Nb at the [1-10] Σ19 (116) symmetric tilt grain boundary in bcc Mo, solute concentration at the boundary of 1 atom/0.61 nm² by r2SCAN meta-GGA (remark: not checked against measurements) => free surface segregation energy E_seg (bulk Mo substitutional reference, as-cleaved solute site, exothermic negative) -0.05 eV
Mg segregant at the coincidence interface between Mo(110) and β-Si3N4(0001), one solute atom per 1.05 nm², with Si3N4 strained 3.6% and 1.5% to fit a 15:2 surface-cell match at 19.5° rotation by r2SCAN meta-GGA (remark: not checked against measurements; an idealized interface, with no sites tried inside the Si3N4) => solute binding energy at the most stable site relative to a substitutional site in bulk Mo, negative if bound -1.38 eV